N12 predicts that HfMnIr$_{2}$Co$_{2}$Al$_{2}$ (space group P$\bar{4}$m2) has a density of states N(E) averaged over approximately E$_{F}$ ± 0.4 eV of 0.301 states/eV per atom, a spin polarization near E$_{F}$ of 48.49 % and a largest single-site spin moment (m$_{max}$) of 3.054 μ_B. r²SCAN gives FeNi2Pt4 (space group Immm) a density of states N(E) averaged over approximately E$_{F}$ ± 0.4 eV of 0.864 states/eV per atom, a spin polarization near E$_{F}$ of -52.51 % and a largest single-site spin moment (m$_{max}$) of 3.285 μ_B. optB88-vdW gives Zr$_{2}$B (space group R$\bar{3}$m) a density of states N(E) averaged over approximately E$_{F}$ ± 0.4 eV of 0.705 states/eV per atom. HSE06 gives Bi$_{In}$ in Ba$_{9}$In$_{4}$N (space group P$\bar{1}$) (substitution level 1/8) a density of states N(E) averaged over approximately E$_{F}$ ± 0.4 eV of 0.788 states/eV per atom. r²SCAN gives Si$_{Al}$ (next to 6 Al, 2 Ir and 5 Pd) in IrPd$_{3}$Al$_{4}$ (space group R3) (substitution level 1/16) a density of states N(E) averaged over approximately E$_{F}$ ± 0.4 eV of 0.344 states/eV per atom. HSE06 gives neutral Al$_{Mn}$ in Mn$_{2}$AgAl$_{3}$ (space group P4/mmm) (calculated in a cell of 24 atoms) a density of states N(E) averaged over approximately E$_{F}$ ± 0.4 eV of 0.271 states/eV per atom, a spin polarization near E$_{F}$ of -19.88 %, a M$_{tot}$ per cell of 22.34 μ_B and a largest single-site spin moment (m$_{max}$) of 3.572 μ_B. r2SCAN+rVV10 predicts that Mg$_{Nb}$ in 2H-niobium disulfide (substitution level 1/8) (remark: doubtful: a missing or small moment may come from starting with too little spin, or none) has a density of states N(E) averaged over approximately E$_{F}$ ± 0.4 eV of 0.561 states/eV per atom. r2SCAN+D3(BJ) gives Sr$_{Mo}$ in MoAl$_{5}$ (space group C2/c) (substitution level 1/6) a density of states N(E) averaged over approximately E$_{F}$ ± 0.4 eV of 0.287 states/eV per atom. TM predicts that Fe5Co (space group P2/m) has a density of states N(E) averaged over approximately E$_{F}$ ± 0.4 eV of 0.739 states/eV per atom, a spin polarization near E$_{F}$ of 1.15 % and a largest single-site spin moment (m$_{max}$) of 2.629 μ_B. PBEsol predicts that Nb$_{4}$InC$_{2}$Se (space group P$\bar{6}$m2) has a density of states N(E) averaged over approximately E$_{F}$ ± 0.4 eV of 0.434 states/eV per atom. SG4 predicts that BaCo2P4 (space group I4/mmm) has a density of states N(E) averaged over approximately E$_{F}$ ± 0.4 eV of 0.598 states/eV per atom. r2SCAN+rVV10 predicts that I$_{Te}$ (site 1 of 2) in Y$_{8}$GeP$_{3}$Te$_{4}$ (space group R$\bar{3}$m) (substitution level 1/8) has a density of states N(E) averaged over approximately E$_{F}$ ± 0.4 eV of 0.333 states/eV per atom. MN12-SX predicts that neutral V$_{Ca}$ in CaYPd$_{4}$Ga$_{2}$ (space group P$\bar{6}$m2) (calculated in a cell of 32 atoms) has a density of states N(E) averaged over approximately E$_{F}$ ± 0.4 eV of 0.378 states/eV per atom. WC gives neutral Ba$_{i}$ in BaPd$_{2}$Cu$_{3}$ (space group P6/mmm) (calculated in a cell of 36 atoms) a density of states N(E) averaged over approximately E$_{F}$ ± 0.4 eV of 0.324 states/eV per atom. r²SCAN predicts that Ti$_{4}$NiAgAl$_{6}$ (space group Imm2) has a density of states N(E) averaged over approximately E$_{F}$ ± 0.4 eV of 0.641 states/eV per atom. r2SCAN-L gives W$_{Zr}$ in MgZr$_{2}$As$_{2}$ (space group P4/mbm) (substitution level 1/12) a density of states N(E) averaged over approximately E$_{F}$ ± 0.4 eV of 0.537 states/eV per atom. r²SCAN gives Ir$_{Pt}$ in fct CoPt (6.25% Ir-doped) a density of states N(E) averaged over approximately E$_{F}$ ± 0.4 eV of 0.833 states/eV per atom, a spin polarization near E$_{F}$ of -62.16 %, a M$_{tot}$ per cell of 38.86 μ_B and a largest single-site spin moment (m$_{max}$) of 2.142 μ_B. r²SCAN gives neutral N$_{i}$ in Sc$_{6}$PtTe$_{2}$ (space group P31m) (calculated in a cell of 27 atoms) a density of states N(E) averaged over approximately E$_{F}$ ± 0.4 eV of 0.865 states/eV per atom. HSE06 gives PtPdIn (space group C2/m) a density of states N(E) averaged over approximately E$_{F}$ ± 0.4 eV of 0.258 states/eV per atom. PBEsol predicts that neutral W$_{Hf}$ in HfWZn$_{4}$ (space group F$\bar{4}$3m) (calculated in a cell of 24 atoms) has a density of states N(E) averaged over approximately E$_{F}$ ± 0.4 eV of 0.445 states/eV per atom. BLYP gives Cu$_{Cr}$ in TiCr$_{2}$ (space group Fd$\bar{3}$m) (substitution level 1/16) a density of states N(E) averaged over approximately E$_{F}$ ± 0.4 eV of 0.916 states/eV per atom. LDA gives a neutral Mg-on-Ti antisite (site 3 of 3) in MgTi5Ni6 (space group C2/m) (24-atom cell) a density of states N(E) averaged over approximately E$_{F}$ ± 0.4 eV of 0.932 states/eV per atom. PBEsol predicts that a neutral Si vacancy (site 3 of 8) in Zr2Ti5NiSi8 (space group Pm) (32-atom cell) has a density of states N(E) averaged over approximately E$_{F}$ ± 0.4 eV of 0.591 states/eV per atom. r²SCAN gives Mg$_{2}$Pt$_{3}$Si (space group R$\bar{3}$m) a density of states N(E) averaged over approximately E$_{F}$ ± 0.4 eV of 0.245 states/eV per atom, an isotropic shear modulus μ (Hill approximation) of 73.03 GPa, a Young's modulus (Voigt–Reuss–Hill average) of 191.1 GPa, an elastic stiffness constant C$_{11}$ of 293.3 GPa, an elastic stiffness constant C$_{12}$ of 102.5 GPa and an elastic stiffness constant C$_{13}$ of 97.62 GPa.